Computed values

Ta2N in P-31m, interstitial W by optB86b-vdW on r2SCAN geometries (remark: not checked against measurements; a lower, disordered structure isn't counted; it pushes an atom of N off its site) → heat of solution of W from bulk tungsten 8.71 eV
vitreous InGaZnO4, one H2 molecule, at the minimum-energy site of one simulation cell, centre 2.06 Å from the closest atom of the guest-free glass, closest contact H···O = 2.04 Å by rev-vdW-DF2 on r2SCAN+rVV10 geometries (remark: not checked against measurements; a learned potential made the glass; for the intact gas, which may also react with the glass) → solution energy (relative to the free gas, negative if bound) 0.31 eV
amorphous HfO2, one H2O molecule, at one cell's lowest site, centred 2.21 Å from the nearest atom of the undisturbed glass, closest contact H to O 1.47 Å by r2SCAN+rVV10 (remark: not checked against measurements; a learned potential made the glass; bonds of the glass change; for the intact gas, which may also react with the glass) → solution energy (relative to the free gas, negative if bound) -0.59 eV, zero-point energy correction to the solution energy 0.13 eV
interstitial In atom in OSG (SiCOH) with two methyl groups per three Si atoms, for q = 0, averaged over cells with only the lowest-energy site of each counted by HSE06 on r2SCAN geometries (remark: not checked against measurements; the glass is a bond-switching model) → dissolution energy with respect to a free In atom 0.01 eV